1. Hf on Si's site near the interface of monoclinic HfO2(001) on amorphous SiO2, a-SiO<sub>2</sub> side, 0.9 Å from interface 2, site with 4 O nearest neighbors: TASK (remark: one site in one model; one charge is only metastable; the same calculation in HSE06 missed its lab check) trap level E<sub>t</sub>(-1/-2) above E<sub>V</sub> of monoclinic HfO<sub>2</sub> 6.03 eV
2. monoclinic HfO2 (P21/c), Nb on Hf's site next to interstitial O, charge 0, spin 1/2, about C1 symmetry, nucleus: Nb with 7 O at 1.93 to 2.33 Å, part of the defect, 3.66 Å from the atom with the most spin: PBEsol on HSE06 geometries (remark: not checked against measurements; this charge is never the stable one) ⁹³Nb quadrupole coupling constant e²Qq/h -72.6 MHz
3. dissociation of adsorbed CH<sub>3</sub>OH into adsorbed CH<sub>3</sub> and adsorbed OH on Rh(111) bearing 1.3 acetylacetonate ligands per nm², 1.57 nm² cell, acac: acetylacetonate: optB88-vdW//rev-vdW-DF2 (remark: the same calculation in rev-vdW-DF2 missed its lab check on clean surfaces' barriers; the clean surface's cell may differ in width) ΔΔE_TS (covered − clean, each vs. gas phase) -0.09 eV
4. pre-reaction complex of the gas-phase protolysis NbBr<sub>5</sub> + CH<sub>3</sub>CH(CH<sub>3</sub>)OH → Nb(CH<sub>3</sub>CH(CH<sub>3</sub>)O)Br<sub>4</sub> + HBr, singlet state: ωB97X-D3(BJ) H–Br distance (bond formed in the reaction) 2.71 Å, Mayer bond index of the H-Br bond that the reaction creates 0.00
5. fluorine-terminated m-ZrO<sub>2</sub>(-111) with a F surface density of 18.0 nm⁻², reaction ZrBr3* + F* + SiBr4(g) → ZrBr4* + SiFBr3(g) at a top Zr atom (originally bonded to 6 F; already out on the surface, 6.4 Å from its lattice site), with surface reconstruction, 1.33 nm² surface cell: RPBE//r²SCAN+rVV10 (remark: not checked against measurements; a state may be metastable; the surface has many rebuilt forms, and lower ones may exist; the surface is metastable, as it has a lower form) energy change on ligand uptake 0.20 eV
6. TiN(100) with 2 O substituted for each N at 5.6 per nm², from the bare surface, recoil ejection of Ti from the surface, kick along the outward normal to the Ti atom, which has 1 Ti-N and 4 Ti-O bonds to the surface and is outermost, 0.71 nm² cell at 0 K: RPBE on r²SCAN geometries (remark: not checked against measurements; the free atom's calculated spin isn't the real one's) single-point removal energy of neutral Ti with no geometry optimization 14.07 eV
7. amorphous Ga-Zn oxide (Ga:Zn = 5:1), Ga atom (bonded to 4 O; 3.62 Å from the defect) at interstitial H (charge -1; as H on metal; nearest metals Ga at 1.6 Å, Ga at 2.7 Å, Ga at 3.2 Å, Ga at 3.2 Å and Zn at 3.4 Å): LAK on r²SCAN geometries (remark: such values missed their lab check; a learned potential made the glass; usually not the lowest form at this charge; includes a lasting rearrangement of the glass) ⁷¹Ga quadrupolar coupling constant C_Q 18.9 MHz
8. β-silicon nitride, complex formed by a Mg-on-Si substitution and a Si antisite on the N site, ground-state structure at each charge state q: hybrid DFT (HSE06) (remark: not checked against measurements) change in defect formation energy at -1.5% volumetric strain under hydrostatic deformation, charge state +3, Fermi level at the VBM 18 meV, change in defect formation energy at +1.5% volumetric strain under hydrostatic deformation, charge state +3, Fermi level at the VBM -34 meV, E<sub>form</sub>(ε<sub>biax</sub> = -2%) − E<sub>form</sub>(ε<sub>biax</sub> = 0), (001) plane, q = +3, E<sub>F</sub> = E<sub>V</sub> 360 meV, E<sub>form</sub>(ε<sub>biax</sub> = +2%) − E<sub>form</sub>(ε<sub>biax</sub> = 0), (001) plane, q = +3, E<sub>F</sub> = E<sub>V</sub> -500 meV, change in defect formation energy at -1% strain under uniaxial stress along [100] for charge state +3, most favorable orientation, Fermi level at the VBM -39 meV, change in defect formation energy at +1% strain under uniaxial stress along [100] for charge state +3, most favorable orientation, Fermi level at the VBM -120 meV
9. an O vacancy with added F near the interface of Al2O3 on As-terminated In0.5Ga0.5As(001), 5.2 Å into the amorphous Al2O3 from interface 1, the upper As-terminated (001) face of In0.5Ga0.5As against Al2O3: DFT (r2SCAN) (remark: one site in one model; a lower structure may be missing; not checked against measurements) passivation reaction energy relative to F<sub>2</sub> molecules, with the Fermi level at In<sub>0.5</sub>Ga<sub>0.5</sub>As midgap (negative if exothermic) -5.53 eV, passivation energy ΔE<sub>pass</sub> with HF as precursor and 1/2 H<sub>2</sub> as by-product (negative = exothermic), E<sub>F</sub> at midgap of In<sub>0.5</sub>Ga<sub>0.5</sub>As -2.71 eV
10. amorphous 4:1:1 indium-gallium-zinc oxide, O atom (neighbours In at 2.05 Å (which has 5 O), In at 2.10 Å (6 O), In at 2.11 Å (5 O); 2.69 Å from the defect) at interstitial H (charge -1; as H on metal; nearest metals In at 1.8 Å, In at 2.1 Å, Zn at 3.0 Å, In at 3.1 Å and In at 3.4 Å): LAK ΔSCF on r²SCAN geometries (remark: not checked against measurements; a learned potential made the glass; usually not the lowest form at this charge; without the cell's charged background, about 0.2 eV higher per unit of positive charge) O 1s core-level binding energy shift relative to the O average in the defect-free film -0.24 eV
11. Co(0001) (clean surface), ordered monolayer of the phosphonic acid C12H11O3P (R-PO(OH)2 → RPO3H* + ½ H2, R = biphenyl-4-yl), molecules packed at 4.76 per nm², 2 to a cell: BEEF-vdW on rev-vdW-DF2 geometries (remark: not checked against measurements) average reaction energy per adsorbate (uncoated surface and gas as reference, negative = favourable) -1.35 eV, bare-surface work function Φ<sub>0</sub> 5.14 eV
12. Si dangling bond with three N back-bonds and added NH<sub>2</sub> near the Si<sub>3</sub>N<sub>4</sub> interface on the polar faces of Al<sub>0.25</sub>Ga<sub>0.75</sub>N, 1.0 Å from the N-face Al<sub>0.25</sub>Ga<sub>0.75</sub>N (000-1) interface (interface 2) into the amorphous Si<sub>3</sub>N<sub>4</sub>: DFT (r2SCAN) (remark: one site in one model; shallow levels aren't counted; a lower structure may be missing) stable charge state across the Al<sub>0.25</sub>Ga<sub>0.75</sub>N band gap 0.00 e